First-principles data

RhTaO4 [#13], (001) facet, 7.7 Å thick by DFT-r2SCAN -> electron affinity χ 5.58 eV